Computed values

Formula, Space group, Case, Functional, Remark, Result
ordered Cd₀.₈Zn₀.₂Se₀.₂Te₀.₈, I-4m2, under biaxial strain of -1.5% in the (001) plane, GGA-PBEsol, without LO-TO splitting, maximum zone-center phonon frequency (no LO-TO splitting) 187 cm^-1
Ga2Al3P4As, Imm2, -, GFN1-xTB (tight binding), -, frequency of the lowest Γ-point optical mode (negative values denote imaginary frequencies) 65.82 cm^-1
Ni₂LuCaAs₂, P-3m1, -, r2SCAN meta-GGA, -, E_f -1.02 eV atom⁻¹
Hg₃BeMg₂Se₃Te₃, Cm, -, TASK, -, theoretical Eg^dir 1.349 eV
ordered Mg₀.₂₅Cd₀.₇₅Te, P-43m, -, r2SCAN meta-GGA, -, theoretical Eg^dir 1.608 eV
CuAgSr₂As₂, P-6m2, -, HSE06 hybrid DFT, -, theoretical energy band gap 0.54 eV
Zn₂PtGe, P6₃/mmc, -, BEEF-vdW, -, theoretical energy band gap 0.00 eV
ordered Ge₀.₇Si₀.₃, R3m, "(11-20)-plane biaxial strain: +2.4%, cell clamped out of plane", r2SCAN meta-GGA, -, strain energy 15.01 meV atom⁻¹; ⟨σ∥⟩ (tension positive) 4.330 GPa
PbHf₂N, P6₃/mmc, -, r2SCAN+SOC, -, E_f -0.95 eV atom⁻¹
ordered Hf₀.₅Zr₀.₂₅Ti₀.₂₅O₂, Cmm2, under biaxial strain of +2.4% in the (001) plane, r2SCAN meta-GGA, -, theoretical Eg^dir 2.982 eV
InTe, Fm-3m, uniaxial strain ε = -2% along [111], GGA-PBEsol, without LO-TO splitting, maximum zone-center phonon frequency (no LO-TO splitting) 92 cm^-1
Ga₂Mn₂Y, I4/mmm, -, GGA-PBEsol, not the ground state, incompressibility 99 GPa